First-principles data

compound  case  functional  remark  transition-state energy E_TS referenced to the isolated neutral passivated dangling bond and H2(g) [eV]
As DB (backed by 2 Ga) near the Al2O3/GaAs(001) interface (As-terminated GaAs)  0.7 Å into the GaAs from interface 1, the upper As-terminated (001) face of GaAs against Al2O3, total charge 0, reaction: As-H + H′2 → As-H′ + HH′  hybrid DFT (HSE06)  one path at one site in one model; an end point may not be fully relaxed; more than one step, with one saddle converged; not checked against measurements  1.53
a Si dangling bond (backed by three O) near the interface of SiO2 on Si(110)  4.3 Å into the amorphous SiO2 from interface 2, total charge 0, reaction: Si-H + H′2 → Si-H′ + HH′  hybrid DFT (HSE06)  one path at one site in one model; a doubtful saddle; an unconfirmed saddle; this method missed its lab check  2.73